| crystal | space group | system | method | result |
|---|---|---|---|---|
| intermetallic V2TaIr | P42/mmc | - | PBEsol+DMFT | largest lasting moment of a d shell in the paramagnet 0.206 μB; largest instantaneous moment of a d shell 1.879 μB; mass enhancement of the quasiparticles 1.212 |
| titanium germanide (TiGe) | Cmcm | - | PBEsol+DMFT | largest lasting moment of a d shell in the paramagnet 0.091 μB; largest instantaneous moment of a d shell 1.644 μB; mass enhancement of the quasiparticles 1.169 |
| Ni3In2Se2 | R-3m | - | PBEsol+DMFT | largest lasting moment of a d shell in the paramagnet 0.074 μB; largest instantaneous moment of a d shell 0.981 μB; mass enhancement of the quasiparticles 1.306 |
| ordered TaMo0.5W2.5 | P-4m2 | - | PBEsol+DMFT | largest lasting moment of a d shell in the paramagnet 0.070 μB; largest instantaneous moment of a d shell 1.718 μB; mass enhancement of the quasiparticles 1.012 |
| TiSi3C4 | Cm | - | PBEsol+DMFT | largest lasting moment of a d shell in the paramagnet 0.024 μB; largest instantaneous moment of a d shell 1.431 μB |
| rhodium aluminum bromide (RhAlBr6) | C2 | - | PBEsol+DMFT | largest lasting moment of a d shell in the paramagnet 0.000 μB; largest instantaneous moment of a d shell 1.125 μB |
| intermetallic TiAg3 | P63/mmc | - | PBEsol+DMFT | largest lasting moment of a d shell in the paramagnet 0.968 μB; largest instantaneous moment of a d shell 1.890 μB; mass enhancement of the quasiparticles 1.743 |
| 1T-vanadium diselenide | P-3m1 | [1-100], [11-20] shear strain component = +3% | PBEsol+DMFT | largest lasting moment of a d shell in the paramagnet 0.628 μB; largest instantaneous moment of a d shell 1.927 μB; mass enhancement of the quasiparticles 1.607 |
| manganese sulfide (MnS) | Cmc21 | in the unit cell of MnSe | PBEsol+DMFT | largest lasting moment of a d shell in the paramagnet 4.824 μB; largest instantaneous moment of a d shell 4.842 μB |
| intermetallic Zr3ScFe2Pd2 | I4mm | - | PBEsol+DMFT | largest lasting moment of a d shell in the paramagnet 0.694 μB; largest instantaneous moment of a d shell 1.833 μB; mass enhancement of the quasiparticles 1.630 |
| intermetallic Ta3W2V | P4/mmm | - | PBEsol+DMFT | largest lasting moment of a d shell in the paramagnet 0.530 μB; largest instantaneous moment of a d shell 1.930 μB; mass enhancement of the quasiparticles 1.189 |
| molybdenum disulfide (MoS2) | R-3m | - | PBEsol+DMFT | largest lasting moment of a d shell in the paramagnet 0.106 μB; largest instantaneous moment of a d shell 1.765 μB; mass enhancement of the quasiparticles 1.090 |
| infinite-layer CaCuO2 | - | uniaxial [100] strain of +2%, laterally clamped | PBEsol+DMFT | largest lasting moment of a d shell in the paramagnet 0.252 μB; largest instantaneous moment of a d shell 0.796 μB; mass enhancement of the quasiparticles 2.166 |
| fcc ruthenium | - | - | PBEsol+DMFT | largest lasting moment of a d shell in the paramagnet 0.114 μB; largest instantaneous moment of a d shell 1.598 μB; mass enhancement of the quasiparticles 1.223 |
| intermetallic SrNi2Al9 | P6/mmm | - | PBEsol+DMFT | largest lasting moment of a d shell in the paramagnet 0.022 μB; largest instantaneous moment of a d shell 0.942 μB; mass enhancement of the quasiparticles 1.030 |
| lutetium vanadium sulfide (LuVS4) | C2/c | - | PBEsol+DMFT | largest lasting moment of a d shell in the paramagnet 0.109 μB; largest instantaneous moment of a d shell 1.733 μB; mass enhancement of the quasiparticles 1.140 |